Bi<sub>2</sub>ZnO<sub>6</sub> (P4<sub>2</sub>/mnm)
functional: r²SCAN
V/N: 13 Å^3/atom

CaW<sub>4</sub>C<sub>4</sub>(110) (I4/m)
functional: PBEsol
surface energy: 2.1 J m⁻²

ZrI2 (R-3m)
functional: HSE06
calculated smallest valence-to-conduction band separation at the same k-point: 1.61 eV
lab value: ZrI2 (α (β-MoTe2 type), P21/m): band gap = 0.1 eV (approximate, electrical)

NaPbMgInSe<sub>4</sub>(100) (Imma)
functional: r²SCAN
surface energy: 0.3 J m⁻²

Sc5Hf2N7 (C2/m)
functional: r²SCAN
density: 7.08 g/cm³
energy above the lowest-energy combination of other phases: -2 meV per atom
cohesive energy: 6.92 eV/atom
density of states at the Fermi energy: 0.16 per eV per atom

Cs<sub>2</sub>AgSbSe<sub>4</sub> (Fddd)
functional: HSE06
calculated band-gap energy: 1.9 eV

ZnAl<sub>2</sub>GeSb<sub>4</sub> (I-42m)
functional: r²SCAN
density: 4.86 g/cm³
energy above the lowest-energy combination of other phases: 18 meV per atom
cohesive energy: 2.99 eV/atom

BaTeF<sub>6</sub> (R-3)
functional: HSE06
calculated smallest valence-to-conduction band separation at the same k-point: 5.07 eV

ScAl<sub>5</sub>N<sub>4</sub> (P3m1)
functional: r²SCAN
heat of formation: -1.2 eV/atom

LiTiO(AsO<sub>4</sub>) (Cmme)
functional: HSE06+D3
net spin moment: 0.0 μB/atom

Cs<sub>3</sub>Hf<sub>3</sub>Ge<sub>3</sub>SbO<sub>16</sub>(10-10) (R3m)
functional: r²SCAN
remark: perhaps lowered by a distortion
surface energy: 0.9 J m⁻²

Ba<sub>6</sub>Mg<sub>23</sub>Si(111) (Fm-3m)
functional: r²SCAN
surface energy: 0.6 J m⁻²